Q: What does r2SCAN meta-GGA give for MgAu2ZnAl in P3m1?
A: The D(E) averaged from about 0.2 eV below to about 0.2 eV above E_F is 0.241 states/eV per atom.

Task: estimate the r2SCAN+SOC result for LaCoZn in P-6m2 (at the lattice parameters of LaIrZn) (remark: doubtful: the cells may be in different spin or electronic states, so their differences needn't come from the stated change).
Answer: D(E) averaged from about 0.2 eV below to about 0.2 eV above E_F 1.027 states/eV per atom

Q: What does HSE06 hybrid DFT give for GeSc2STe3 in R3m (+1% isotropic strain within the (0001) plane)?
A: The D(E) averaged from about 0.2 eV below to about 0.2 eV above E_F is 0.210 states/eV per atom.

Q: What does PBEsol+SOC give for BaRhCoSb2 in I-4m2?
A: The D(E) averaged from about 0.2 eV below to about 0.2 eV above E_F is 0.765 states/eV per atom, the maximum site-projected spin moment is 1.170 Bohr magnetons and the maximum absolute local orbital moment is 0.108 Bohr magnetons.

Q: What does vdW-DF2 give for Mo2RhPt in P4/mmm?
A: The D(E) averaged from about 0.2 eV below to about 0.2 eV above E_F is 0.855 states/eV per atom and the ⟨v_F⟩ is 4.124 10⁵ m/s.

Q: What does GGA-PBEsol give for GaP in I4mm?
A: The D(E) averaged from about 0.2 eV below to about 0.2 eV above E_F is 0.366 states/eV per atom, the ⟨v_F⟩ is 8.456 10⁵ m/s, the Drude plasma energy ħω_p averaged over directions is 6.759 eV, the free-carrier plasma energy in the ab plane is 7.854 eV, the intraband plasma frequency ω_p (E ∥ c) is 3.699 eV and the ρ × λ (directional average) is 10.71 10⁻¹⁶ Ω m².

Task: estimate the r2SCAN meta-GGA result for Ta2Zr2VN5 in P-6m2.
Answer: D(E) averaged from about 0.2 eV below to about 0.2 eV above E_F 0.398 states/eV per atom

Q: What does HSE12s give for In5PBi2Sb2 in R3m (at the lattice parameters of Ga5PBi2Sb2)?
A: The D(E) averaged from about 0.2 eV below to about 0.2 eV above E_F is 0.027 states/eV per atom.

Task: estimate the GGA-PBEsol result for BaVNiP2 in I-4m2.
Answer: D(E) averaged from about 0.2 eV below to about 0.2 eV above E_F 0.452 states/eV per atom, spin polarization P close to the Fermi level 49.28 % and maximum site-projected spin moment 0.865 Bohr magnetons

Task: estimate the GGA-PBEsol result for TiPtNiZn in I-4m2 (under uniaxial strain of -2.25% in the [100] direction) (remark: doubtful: the average over energy may be far from the value at the Fermi level itself, and can even change the other way).
Answer: D(E) averaged from about 0.2 eV below to about 0.2 eV above E_F 0.648 states/eV per atom

Task: estimate the AM05 result for InGaTe2 in P4/mmm (6 GPa).
Answer: D(E) averaged from about 0.2 eV below to about 0.2 eV above E_F 0.413 states/eV per atom

Q: What does r2SCAN meta-GGA give for CaAu2AgZn2 in P-3m1 (-2% isotropic strain within the (0001) plane)?
A: The D(E) averaged from about 0.2 eV below to about 0.2 eV above E_F is 0.369 states/eV per atom, the energy relative to the unstrained structure is 8.526 meV/atom and the mean in-plane normal stress in the tension-positive convention is -3.593 GPa.

Task: estimate the r2SCAN meta-GGA result for In2GaBi3 in I-4m2.
Answer: D(E) averaged from about 0.2 eV below to about 0.2 eV above E_F 0.072 states/eV per atom

Task: estimate the HSE06 hybrid DFT result for BaPdSb2 in Cmcm (remark: doubtful).
Answer: D(E) averaged from about 0.2 eV below to about 0.2 eV above E_F 0.286 states/eV per atom

Task: estimate the r2SCAN meta-GGA result for Ti4CuZn in P4/mmm.
Answer: D(E) averaged from about 0.2 eV below to about 0.2 eV above E_F 0.736 states/eV per atom, Drude plasma energy ħω_p averaged over directions 3.037 eV, free-carrier plasma energy in the ab plane 3.206 eV, intraband plasma frequency ω_p (E ∥ c) 2.667 eV, ρ × λ (directional average) 15.94 10⁻¹⁶ Ω m² and product of resistivity and electron mean free path in the ab plane 14.26 10⁻¹⁶ Ω m²

Task: estimate the HSE06 hybrid DFT result for Mo2TaSi3 in Amm2.
Answer: D(E) averaged from about 0.2 eV below to about 0.2 eV above E_F 0.368 states/eV per atom

Task: estimate the optB86b-vdW result for LaYCu2Si2 in P-3m1.
Answer: D(E) averaged from about 0.2 eV below to about 0.2 eV above E_F 0.394 states/eV per atom

Q: What does DFT-LDA give for Sc4PAsBi2 in P2/m (sheared by +5.4% between the [010] and [001] axes)?
A: The D(E) averaged from about 0.2 eV below to about 0.2 eV above E_F is 0.305 states/eV per atom, the energy relative to the unstrained structure is 9.517 meV/atom and the shearing stress is 2.570 GPa.

Task: estimate the HSE06 hybrid DFT result for Li3In in Fm-3m (3 GPa).
Answer: D(E) averaged from about 0.2 eV below to about 0.2 eV above E_F 0.323 states/eV per atom and ⟨v_F⟩ 10.16 10⁵ m/s

Task: estimate the DFT-LDA result for hcp Ru in P6_3/mmc.
Answer: D(E) averaged from about 0.2 eV below to about 0.2 eV above E_F 0.746 states/eV per atom and ⟨v_F⟩ 7.152 10⁵ m/s

Q: What does N12-SX give for Ru2AlSi in Fm-3m (under uniaxial strain of +1% in the [110] direction)?
A: The D(E) averaged from about 0.2 eV below to about 0.2 eV above E_F is 0.252 states/eV per atom and the ⟨v_F⟩ is 9.550 10⁵ m/s.

Task: estimate the LDA (VWN) result for Zr3TiP2Se4 in Pm (remark: doubtful).
Answer: D(E) averaged from about 0.2 eV below to about 0.2 eV above E_F 0.432 states/eV per atom

Task: estimate the GGA-PBEsol result for TaWMo4 in Cmmm.
Answer: D(E) averaged from about 0.2 eV below to about 0.2 eV above E_F 0.489 states/eV per atom, G_Hill 125.1 GPa, Young's modulus (Voigt–Reuss–Hill average) 326.2 GPa, Poisson's ratio (Voigt–Reuss–Hill average) 0.304, v_L (polycrystal) 5.801 km s⁻¹ and aggregate shear-wave velocity V_S 3.080 km s⁻¹

Task: estimate the HSE06 hybrid DFT result for AlHfZn4 in P6/mmm.
Answer: D(E) averaged from about 0.2 eV below to about 0.2 eV above E_F 0.211 states/eV per atom